Calculated properties

When the gas-phase proton-transfer reaction SiBr2Cl2 + HCl → SiBrCl3 + HBr is calculated with ωB97X-D3(BJ), the bond length r(Si–Br) (reactant 1, reacting bond) is 2.18 Å, the Si–Br Mayer bond order in the first reactant (reacting bond) is 1.25, the Si partial charge in the first reactant (Hirshfeld scheme) is 0.30 e, the H–Cl bond length (reacting bond, second reactant) is 1.28 Å and the H–Cl Mayer bond order in the second reactant (reacting bond) is 0.99.